First-principles data

Calculations on the gas-phase dissociation CoCp(CO)(CNMe)⁻ → CoCp(CO)⁻ + CNMe (CNMe: methyl isocyanide) with ωB97M-V//ωB97X-D3(BJ) (remark: not checked against measurements; the double hybrid and the other functionals disagree; spin-contaminated) yield a 0 K dissociation energy of 0.52 eV.

With ωB97M-V//ωB97X-D3(BJ), we obtain for the gas-phase dissociation SbMe2Ph⁺ → SbMePh⁺ + CH3 (remark: not checked against measurements) a 0 K dissociation energy of 1.86 eV.

With ωB97M-V//ωB97X-D3(BJ), we obtain for the gas-phase dissociation Ni(OH)(hfac)⁻ → Ni(hfac)⁻ + OH (hfac: hexafluoroacetylacetonato) (remark: not checked against measurements; the double hybrid and the other functionals disagree; a ground state's spin is unsure) a 0 K dissociation energy of 3.99 eV.

With ωB97M-V//ωB97X-D3(BJ), we obtain for the gas-phase dissociation Si(allyl)(OMe)3⁺ → Si(OMe)3 + allyl⁺ (remark: not checked against measurements) a 0 K dissociation energy of 3.27 eV.

Calculations on the gas-phase dissociation PMe2(NEtMe)⁺ → PMe(NEtMe) + CH3⁺ with ωB97M-V//ωB97X-D3(BJ) (remark: not checked against measurements) yield a 0 K dissociation energy of 5.61 eV.

Calculations on the gas-phase dissociation LaEt3⁺ → LaEt2⁺ + C2H5 with ωB97M-V//ωB97X-D3(BJ) (remark: not checked against measurements) yield a 0 K dissociation energy of 0.74 eV.

Calculations on the reaction BCl2(NiPr2)⁺(g) → BCl(NiPr2)⁺(g) + Cl(g) with ωB97M-V//ωB97X-D3(BJ) (remark: not checked against measurements) yield a 0 K dissociation energy of 2.36 eV.

Calculations on the gas-phase dissociation SeMe(NHtBu)⁻ (in loosely held pieces) → SeMe + NHtBu⁻ with ωB97M-V//ωB97X-D3(BJ) (remark: not checked against measurements; the ion is at best metastable) yield a 0 K dissociation energy of 1.47 eV.

Calculations on the gas-phase dissociation CoCp(PMe3)⁻ → CoCp⁻ + PMe3 with ωB97M-V//ωB97X-D3(BJ) (remark: not checked against measurements; a structure keeps a stray imaginary mode; more diffuse functions might bind the anion more; the ion is at best metastable; a dipole-bound anion wouldn't show in this basis) yield a 0 K dissociation energy of 0.97 eV.

Calculations on the gas-phase dissociation SbCl3(NHMe2)⁺ (in loosely held pieces) → SbCl3 + HNMe2⁺ with ωB97M-V//ωB97X-D3(BJ) (remark: not checked against measurements) yield a 0 K dissociation energy of 0.68 eV.

Calculations on the gas-phase dissociation Y(NH2)(NEtMe)2⁻ → Y(NEtMe)2⁻ + NH2 with ωB97M-V//ωB97X-D3(BJ) (remark: not checked against measurements) yield a 0 K dissociation energy of 3.75 eV.

With ωB97M-V//ωB97X-D3(BJ), we obtain for the gas-phase dissociation WCl5(OSiMe3)⁻ → WCl5 + OSiMe3⁻ (remark: not checked against measurements; far from the other functionals) a 0 K dissociation energy of 4.50 eV.

Calculations on the gas-phase dissociation Ti(SiH3)(NMe2)3⁻ → Ti(NMe2)3⁻ + SiH3 with ωB97M-V//ωB97X-D3(BJ) (remark: not checked against measurements; a ground state's spin is unsure) yield a 0 K dissociation energy of 3.30 eV.

Calculations on the gas-phase dissociation Sc(NEtMe)2(OH)⁺ (rearranged) → Sc(NEtMe)2⁺ (rearranged) + OH with ωB97M-V//ωB97X-D3(BJ) (remark: not checked against measurements) yield a 0 K dissociation energy of 3.56 eV.

Calculations on the gas-phase dissociation Nb(SiMe3)F4⁺ (rearranged) → Nb(SiMe3)F3 + F⁺ with ωB97M-V//ωB97X-D3(BJ) (remark: not checked against measurements) yield a 0 K dissociation energy of 15.82 eV.

With ωB97M-V//ωB97X-D3(BJ), we obtain for the gas-phase dissociation Te(OH)(OtBu)⁺ → Te(OtBu) + OH⁺ (remark: not checked against measurements) a 0 K dissociation energy of 7.99 eV.